Calculated properties

Task: estimate the transition-state theory on r2SCAN+rVV10 result for the reaction ZrCl4 → ZrCl3* + Cl* at a full inhibitor layer of aniline (bound by aniline → C6H6N* + ½ H2; 4.5 per nm²) on bare TiN(100) (1.78 nm² cell, gas at 10 Pa) (remark: not checked against measurements; from a constrained structure, not a true saddle; other bonds change too; the inhibitors move aside, over an unknown barrier; the top may be a constrained point on the way into the layer; with estimated vibrations).
Answer: log10 of the pre-exponential factor for the reaction from the adsorbed state in s⁻¹ at 250 °C 13.5 and log10 of the forward rate constant from the adsorbed state (s⁻¹) at 250 °C -1.9

Task: estimate the transition-state theory on r2SCAN+rVV10 result for the reaction [C6H5N]H* + CoCp(CO)2 → [C6H5N]Co(CO)2* + CpH (CoCp(CO)2 = dicarbonyl(cyclopentadienyl)cobalt) at a full inhibitor layer of aniline (bound by aniline → C6H6N* + ½ H2; 2.0 per nm²), less one molecule per cell, on bare Co(0001) surface (1.47 nm² slab cell, gas phase at 10 Pa) (remark: not checked against measurements; other bonds change too; with estimated vibrations).
Answer: log10 of the pre-exponential factor for the reaction from the adsorbed state in s⁻¹ at 250 °C 13.1 and log10 of the forward rate constant from the adsorbed state (s⁻¹) at 250 °C -2.8

Q: What does transition-state theory on r2SCAN+rVV10 give for the reaction [C6H6N]* + CoCp(CO)2 → C5H5* + [C6H6N]Co(CO)2 (CoCp(CO)2 = dicarbonyl(cyclopentadienyl)cobalt) at a full inhibitor layer of aniline (bound by aniline → C6H6N* + ½ H2; 5.4 per nm²) on bare Cu(111) (1.48 nm² cell, gas at 10 Pa) (remark: not checked against measurements; from a constrained structure, not a true saddle; the top may be a constrained point on the way into the layer; with estimated vibrations)?
A: The log10 of the pre-exponential factor for the reaction from the adsorbed state in s⁻¹ at 250 °C is 12.1 and the log10 of the forward rate constant from the adsorbed state (s⁻¹) at 250 °C is -49.2.

Q: What does transition-state theory on r2SCAN+rVV10 give for the reaction O-[C4H12NSi]* + HfCl4 → O-HfCl3* + [C4H12NSi]Cl at a full inhibitor layer of bis(dimethylamino)dimethylsilane (bound by SiMe2(NMe2)2 + H* → SiC4H12N* + C2H7N; 2.0 per nm²) on amorphous MoO3 with 4.1 OH per nm² (a model of molybdenum's native oxide) (1.46 nm² cell, gas at 10 Pa) (remark: not checked against measurements; an unconfirmed saddle; one patch of a glass that a learned potential made; with estimated vibrations)?
A: The log10 of the pre-exponential factor for the reaction from the adsorbed state in s⁻¹ at 250 °C is 13.1 and the log10 of the forward rate constant from the adsorbed state (s⁻¹) at 250 °C is 1.4.

Task: estimate the transition-state theory on r2SCAN+rVV10 result for the reaction MoOCl4 → MoOCl3* + Cl* (opening one of the surface's Si-Ge bonds) on H-terminated Si0.5Ge0.5(100)-(2×1) (one H per dimer atom) (1.22 nm² slab cell, gas phase at 10 Pa) (remark: this method missed its lab check on sticking probabilities; a lower path may exist; a spin crossing wasn't calculated; a structure isn't fully relaxed; an electron probably moves on adsorption; its electronic state is in doubt; one random arrangement of the alloy; other bonds change too; with estimated vibrations).
Answer: log10 of the pre-exponential factor for the reaction from the adsorbed state in s⁻¹ at 250 °C 12.2 and log10 of the forward rate constant from the adsorbed state (s⁻¹) at 250 °C 3.4

Task: estimate the transition-state theory on r2SCAN+rVV10 result for the reaction O-H* + HfCp(OMe)3 → O-Hf(OMe)3* + CpH (HfCp(OMe)3 = (cyclopentadienyl)trimethoxohafnium) on native-oxide model for ruthenium consisting of a disordered RuO2 layer on Ru(0001) with 3.8 OH per square nanometre (1.57 nm² slab cell, gas phase at 10 Pa) (remark: this method missed its lab check on sticking probabilities; includes a change of the surface's moments; includes a rearrangement of the surface; one patch of a glass that a learned potential made; with estimated vibrations).
Answer: log10 of the pre-exponential factor for the reaction from the adsorbed state in s⁻¹ at 250 °C 12.5 and log10 of the forward rate constant from the adsorbed state (s⁻¹) at 250 °C -1.6

Q: What does transition-state theory on r2SCAN+rVV10 give for the reaction Mo(cht)(CO)3 → Mo(cht)(CO)3* (between the inhibitors; Mo(cht)(CO)3 = tricarbonyl(cycloheptatriene)molybdenum) at a full inhibitor layer of bis(dimethylamino)dimethylsilane (bound by SiMe2(NMe2)2 → SiC6H17N2* + ½ H2; 2.0 per nm²) on bare Mo(110) surface (1.54 nm² slab cell, gas phase at 10 Pa) (remark: not checked against measurements; from a constrained structure, not a true saddle; the inhibitors move aside, over an unknown barrier; the top may be a constrained point on the way into the layer; with estimated vibrations)?
A: The log10 of the pre-exponential factor for the reaction from the adsorbed state in s⁻¹ at 250 °C is 10.1.

Task: estimate the transition-state theory on r2SCAN+rVV10 result for the reaction Ru(dmpd)* + H2 → RuH(dmpd)* + H* (with that H on an atom that held the fragment) on β-Si3N4(0001) with 6.0 OH and 6.0 NH per nm², carrying the product of O-H* + Ru(dmpd)2 → O-Ru(dmpd)* + Hdmpd (1.50 nm² slab cell, gas phase at 10 Pa) (remark: not checked against measurements; the precursor's own reaction is doubtful; the slab has a lower form).
Answer: log10 of the pre-exponential factor for the reaction from the adsorbed state in s⁻¹ at 250 °C 14.7 and log10 of the forward rate constant from the adsorbed state (s⁻¹) at 250 °C 7.4